Calculated properties

| Formula | Symmetry | Functional | Relative energy E_rel (reference: C2221 structure) [meV/atom] |
|---|---|---|---|
| alpha-quartz SiO2 | P3_221 | LDA | -12.12 |